First-principles data

| Crystal | Space group | System | Functional | Remark | Result |
|---|---|---|---|---|---|
| HfMg3Sc4(110) surface | P4/mmm | 11.4 Å thin film | MGGAC | - | density of states within about 0.2 eV of the Fermi level 1.036 states/eV per atom |
| ordered Hf0.5Zr0.375Ti0.125(110) surface | Pmn21 | 10.6 Å thin film | DFT (PBEsol) | - | surface energy 2.03 J/m2 |
| Al4FeY(001) surface | Pmma | 6.7 Å thin film | PBEsol+DMFT | - | calculated band gap 0.00 eV |
| GaPu3(311) surface | Pm-3m | 8.0 Å thin film | r2SCAN meta-GGA | not the ground state | magnetic moment 4.53 μB/atom |
| Si6V2W(001) surface | C222 | 19.1 Å thin film | HISS | - | calculated band gap 0.00 eV |
| InCdTiCl6 | P312 | (11-20) surface, 13.2 Å film | DFT (PBEsol) | - | largest spin moment on one atom 0.848 μB |
| Cl6In2KLa | R3 | neutral chlorine vacancy defect (v_Cl) (site 1 of 2), periodic cell with 30 atoms | HISS | - | calculated widest gap near the Fermi level 2.721 eV; calculated gap between filled and empty levels 1.075 eV; net spin moment of the cell 1 μB; largest spin moment on one atom 0.176 μB |
| Nb8Au | I4/mmm | (100) surface, 9.7 Å film | optB88-vdW | - | density of states within about 0.2 eV of the Fermi level 1.286 states/eV per atom |